Calculated properties

crystal & symmetry & functional & reflectance (λ = 450 nm) [%] & reflectance (λ = 550 nm) [%] & reflectance (λ = 633 nm) [%] & reflectance (λ = 650 nm) [%] \\
\hline
Ir$_{2}$W & Cmcm & r2SCAN & 58 & 57 & 57 & 57 \\
Al$_{6}$La$_{2}$Pt & P$\bar{3}$m1 & r2SCAN & 54 & 58 & 59 & 60 \\
AlCu$_{6}$Si & P4/mmm & r2SCAN & 53 & 59 & 72 & 72 \\
Rh$_{2}$SbSnSr & P4/nmm & r2SCAN & 44 & 50 & 56 & 58 \\
Ag$_{3}$Ba$_{2}$LaO$_{6}$ & P4/mmm & r2SCAN & 14 & 9 & 12 & 13 \\
Ca2LaAu2 & P21/m & r2SCAN & 48 & 58 & 62 & 62 \\
AuCd$_{3}$ & P6$_{3}$cm & r2SCAN & 81 & 77 & 74 & 73 \\
Ba$_{2}$CuN$_{2}$ & I4/mmm & r2SCAN & 18 & 16 & 15 & 15 \\
ordered Ba$_{0.5}$Sr$_{0.5}$Ni$_{2}$Si & P$\bar{6}$m2 & r2SCAN & 47 & 46 & 49 & 51 \\
Co$_{4}$RhS$_{8}$ & C2/m & r2SCAN & 43 & 45 & 46 & 46 \\
Al$_{4}$Ca$_{2}$Pd$_{3}$Pt & P$\bar{4}$m2 & r2SCAN & 60 & 69 & 75 & 77 \\
ordered RuI$_{1.5}$Br$_{1.5}$ & Pm & r²SCAN+rVV10 & 31 & 32 & 29 & 29 \\